Calculated properties

1. amorphous In-Ga-Zn oxide (In:Ga:Zn = 3:1:2), Zn atom (bonded to 4 O; 3.93 Å from the defect) at interstitial H (charge +1; as a hydroxyl; nearest metals In at 2.4 Å, In at 2.4 Å, Ga at 2.4 Å, Zn at 2.6 Å and Zn at 3.2 Å): HSE06 on r²SCAN geometries (remark: such values missed their lab check; a learned potential made the glass) zinc-67 quadrupolar coupling C_Q -16.5 MHz
2. amorphous In-Ga-Zn oxide (In:Ga:Zn = 2:1:3), O atom (bonded to 1 In, 1 Ga and 1 Zn; 3.02 Å from the defect) at interstitial H (charge +1; as a hydroxyl; nearest metals Zn at 2.4 Å, In at 2.5 Å, Zn at 2.7 Å, In at 2.7 Å and Ga at 3.0 Å): HSE06 on r²SCAN geometries (remark: such values missed their lab check; a learned potential made the glass; includes a lasting rearrangement of the glass) ¹⁷O QCC (C_Q) 5.22 MHz
3. gallium phosphide (P6$_{3}$mc), wurtzite structure, in tension along [0001], other stresses relaxed: r2SCAN minimum Ga–P distance at maximum stress among atoms that are neighbors in the unstrained crystal 2.37 angstrom, length of the longest original Ga–P bond at the stress maximum 2.74 angstrom
4. oxygen vacancy with incorporated hydrogen near the interface between amorphous Al$_{2}$O$_{3}$ and the amorphous SiO$_{2}$ beneath it, 1.7 Å into the amorphous SiO2 from interface 1: HISS (remark: one site in one model; one charge is only metastable; the same calculation in HSE06 missed its lab check) E$_{t}$ − E$_{v}$ (+1/0), a-Al$_{2}$O$_{3}$ 6.88 eV
5. Si(100)-(2×1) with the dangling bond of each dimer atom saturated by H, band of the bend of SiH bonded to three Si (4 modes per cell) at the reacting site after the step Si-H* + Hf(NEt2)4 → Si-Hf(NEt2)3* + HNEt2, 1.2 nm² cell: rev-vdW-DF2 (remark: the product may have lower forms) intensity-weighted mean harmonic frequency 616 1/cm
6. germanium-I, $\mathrm{Ga_{Ge}}$-$\mathrm{H_{i}}$ associate, at the measured lattice, charge 0, Cs but nearly C3v symmetry, local vibrational mode: the highest of 3, mainly a stretch of Ge-H: RPBE (remark: rough, as the stretch pulls hard on its neighbours) harmonic mode frequency ω (64-site supercell, Brillouin zone sampled at one point) 1899 1/cm
7. the product complex of the gas-phase abstraction IrCl3 + SiCl3 → IrCl2 + SiCl4, quartet: r²SCAN-D4//ωB97X-D3(BJ) (remark: not checked against measurements; strong spin-orbit coupling is left out) enthalpy change from the free reactants at 298 K -193.1 kJ/mol
8. hydrogen interstitial defect in a-In-Y-O, In/Y = 5/1, 12 sampled sites that can trap electrons, Fermi level at the conduction band minimum: HSE06 (remark: a learned potential made the glass; not checked against measurements) percentage of sites whose stable charge state is +1 100 %
9. *RuOF4 → *RuF4 + *O on Ru(0001) predosed with fluorine to 11.8 atoms nm⁻², simulation cell of 1.02 nm² in the surface plane: RPBE//rev-vdW-DF2 (remark: the reactant is unbound in this method, so this means little) intrinsic activation energy of the surface step, from the adsorbed reactant 3.51 eV
10. 4H-SiC (P63mc), P on Si's site next to vanadium (V, which isn't a vacancy) on Si's site, 4H polytype, charge 0, C1 symmetry: HSE06 at r²SCAN's lattice average P–C bond length over 3 bonds to the defect P 1.803 angstrom
11. tantalum diboride (P6/mmm), vanadium substituting for tantalum: optB86b-vdW on r²SCAN geometries local magnetic moment on V 0 μB
12. θ-Al2O3 (C2/m), interstitial N, in the lowest form on its migration path: HSE06 (remark: not checked against measurements) relaxation volume of the defect with charge -1, electron chemical potential at the VBM 8.5 Å^3, trace of the relaxation volume tensor for q = -1, E$_{F}$ at the CBM 1.2 Å^3
13. alpha-quartz germanium dioxide (P3$_{1}$21), $\mathrm{N_{O}}$-$\mathrm{H_{i}}$ associate, in its lowest form at each charge: DD-r²SCAN (remark: not checked against measurements) relaxation volume of the defect with charge +1, electron chemical potential at the VBM 2.0 Å^3, trace of the relaxation volume tensor for q = +1, E$_{F}$ at the CBM 9.5 Å^3
14. AlN(10-10), with one OH on each top Al and one H on each top N, Cl atom (bonded to Al; accepting an H bond from O; one of 3 alike) of intact adsorbed AlCl3, coverage 1.08 per nm²: PBEsol ΔSCF on r²SCAN+rVV10 geometries (remark: not checked against measurements; the surface is metastable, as it has a lower form; a bond of the surface opens) Cl 2p3/2 binding energy shift relative to Cl bonded to Al in gas-phase AlCl$_{3}$ -2.86 eV
15. amorphous In-Ga-Zn oxide (In:Ga:Zn = 2:3:1), O atom (of a hydroxyl; neighbours In at 2.20 Å (which has 6 O), In at 2.24 Å (5 O), In at 2.26 Å (5 O); H at 0.980 Å; 0.98 Å from the defect) at interstitial H (charge +1; as a hydroxyl; nearest metals Zn at 2.5 Å, Ga at 2.6 Å, In at 2.6 Å, In at 2.7 Å and In at 2.7 Å): LAK on r²SCAN geometries (remark: such values missed their lab check; a learned potential made the glass) ¹⁷O QCC (C_Q) -5.60 MHz, electric-field-gradient (EFG) asymmetry η 0.16
16. the reaction SiHCl3* → SiHCl2* + Cl* on Si-terminated MnP-type RhSi(011) (axes b < a < c) precovered with 3.8 PF3 per nm², 1.58 nm² cell: rev-vdW-DF2 (remark: this method missed its lab check on clean surfaces' barriers; the clean surface's value is doubtful; it binds differently on the clean surface) change in apparent activation energy relative to the clean surface, both measured from the gas phase 1.30 eV
17. (101) surface of α-cristobalite SiO$_{2}$ with a single-silanol density of 4.9 nm⁻², Ni atom (in H3N2Ni; bonded to 2 N, and to 2 O of the surface) of the adsorbed product of the step O-Ni(acac)* + N2H4 → O-Ni(NHNH2)* + Hacac (earlier: Ni(acac)2 binds at O-H and loses acac as Hacac), coverage 0.61 per nm²: HSE06 ΔSCF on r²SCAN+rVV10 geometries (remark: not checked against measurements; the product may have lower forms; less sure, as electrons probably drifted into a level that the hole pulls down; less sure for a transition metal in a compound) core-level Ni 2p3/2 binding-energy shift (relative to Ni bonded to 4 O in gaseous Ni(acac)2) 0.08 eV
18. trimolybdenum silicide (Pm$\bar{3}$n), $\mathrm{Na_{Si}}$ defect: r2SCAN (remark: not checked against measurements) heat of solution of sodium (references: bulk Na and bulk Si) 4.79 eV
19. rutile TiO2 with 1 Sc for Ti and 1 P for Ti in 16 formula units, lowest arrangement found, stress-free, space group Fmm2, the ideal rutile cell's axes a ≤ b: r²SCAN+rVV10 (remark: not checked against measurements; functionals disagree on whether it's polar; undoped rutile TiO2 comes out much too soft; includes local shifts around the defects) site-averaged Ti polar displacement δ$_{a}$ 0.012 angstrom, mean Ti polar displacement along the b axis 0.012 angstrom, c component of the average Ti polar displacement 0.000 angstrom
20. a single C adatom on bare CoSi2(111), ending in a Si-Co-Si trilayer: rev-vdW-DF2 (remark: the same calculation in r2SCAN+rVV10 missed its lab check on barriers) lowest-barrier direction's hop activation energy 0.665 eV
21. (0001) face of beta-Si$_{3}$N$_{4}$ bearing 6.0 NH$_{2}$ and 6.0 NH species per square nanometre, Cl atom (in a molecule with no bond to the surface; bonded to Cl) of intact adsorbed Cl2, coverage 0.67 per nm²: r²SCAN on r²SCAN+rVV10 geometries (remark: less sure, as electrons probably drifted into a level that the hole pulls down; a charge-transfer final state, so the main line may lie higher) final-state Bader charge of Cl, including the core-hole charge 0.16 e, adsorbate Bader electron gain in the core-hole state (overstates charge transfer) 0.50
22. C-type yttrium oxide, $\mathrm{N_{O}}$-$\mathrm{H_{i}}$ associate, charge 0, C1 symmetry, local vibrational mode: the highest of 3, mainly a stretch of N-H: r2SCAN Δω$_{harm}$ (H→D at the defect) -884.4 1/cm, H/D wavenumber ratio in the harmonic approximation on deuteration of the defect 1.369, isotopic shift in harmonic frequency on replacing the defect's ¹⁴N with ¹⁵N -7.1 1/cm
23. near-interface V_Si at SiO$_{2}$/4H-SiC(1$\bar{1}$00), 3.7 Å into the 4H-SiC from interface 1, at a site bonded to 4 C: HSE06 (remark: one site in one model; the defect moves or rebonds away from this site) net magnetic moment (spin only) in charge state +2 0.00 μB, shortest C–C internuclear distance across the vacancy with defect charge q = +2 1.51 angstrom
24. bare (10$\bar{1}$0) face of GaN, surface Ga atom (bonded to 3 N, and to Br of the adsorbate; 0.2 Å below the adsorbate-free surface's top heavy atom) beside intact adsorbed HBr, coverage 1.01 per nm²: r²SCAN on r²SCAN+rVV10 geometries (remark: at best metastable, as a reacted form is lower) Ga Bader charge (ground state) 1.53 e, final-state Bader charge of Ga, including the core-hole charge 1.80 e
25. (001)-oriented monoclinic HfO$_{2}$ between (001)-oriented Ti$_{3}$AlC electrodes, added O atom (bonded to 1 Al at 1.86 Å and 2 Hf at 2.02 to 2.20 Å; 1.9 Å into the monoclinic HfO2(001) from the electrode's outer plane) at interstitial O (1.9 Å into the monoclinic HfO2(001) from the electrode's outer plane) in a stack: LAK ΔSCF on r²SCAN geometries (remark: atoms' shifts narrowly missed their lab check; one small model of the interface; the stack's own moments are left out; the oxide's binding energies are probably too high) O 1s XPS peak position in binding energy (E$_{F}$ = 0, calibrated to one measured peak) 530.83 eV
26. zinc-blende GaAs (F-43m), interstitial Ti, net spin 2 μB at charge +2 and 3 μB at charge +1: HSE06 (remark: such values missed their lab check) spectral width of the emission at T = 0 K (e⁻ capture, initial q = +2) 0.11 eV, full width at half maximum of the emission band at 0 K for hole capture at charge +1 0.11 eV
27. Ga_Hf near the a-HfO$_{2}$/a-InGa$_{3}$Zn$_{2}$O$_{8}$ interface, 1.5 Å into the amorphous HfO2 from interface 2, at a site bonded to 6 O, Fermi level at the VBM of amorphous InGa3Zn2O8, against α-Ga and hcp Hf: HISS (remark: one site in one model; a hybrid's energy for a metal is a doubtful reference; not checked against measurements) ΔE$_{f}$, charge state +1 5.43 eV, ΔE$_{f}$, charge state -1 9.12 eV
28. unsupported (001) nanosheet comprising 6 cationic layers of t-HfO$_{2}$ (P42/nmc), indexed on a 3.6 × 3.6 × 5.2 Å cell, with 4 H2O taken up on each face per 25 Å² cell: r²SCAN+rVV10 (remark: not checked against measurements; it may have no barrier to the lower form; some molecules are loosely bound and turn easily; sensitive to the arrangement of H; only metastable) magnitude of the vacuum-level offset between the two faces 0.01 eV
29. reaction of [SiO$_{2}$(OH)$_{2}$]²⁻ with C$_{9}$H$_{7}$NO in water to give [SiO$_{2}$(C$_{9}$H$_{6}$NO)(OH)]²⁻ and H$_{2}$O, ligand, in any protonation state: 8-hydroxyquinolinate: r²SCAN-D4/SMD//B3LYP-D4 with no outer waters (remark: not checked against measurements, and ωB97M-V/SMD's mean absolute error on binding constants is 9.3 log units) log10 equilibrium constant (25 °C) -2.1
30. ZnO, layered hexagonal, buckling suppressed by constraint, Si dopant on 2.08% and compensating V$_{cation}$ on 2.08% of cation sites, stress-free, one quasi-random Zn46SiO48 cell: LDA (remark: not checked against measurements) a-axis lattice parameter 3.368 angstrom, cell length c 4.407 angstrom
31. molybdenum mononitride (Pnma), V_Mo–Ar complex, Ar next to 6 N and 8 Mo: r2SCAN Bader charge on Ar -0.10 e, QTAIM atomic basin volume of Ar 13.5 Å^3
32. surface reaction Mo((CH$_{3}$)$_{3}$CN)2Cl$_{2}$(a) → Mo(CH$_{3}$C(CH$_{2}$)(CH$_{3}$)N)((CH$_{3}$)$_{3}$CN)Cl$_{2}$(a) + H(a) on Mo(110) with a preadsorbed Si density of 11.4 nm⁻², 1.75 nm² cell: RPBE//rev-vdW-DF2 (remark: the surface itself rearranges) E$_{TS}$ relative to the gas-phase reactant 2.11 eV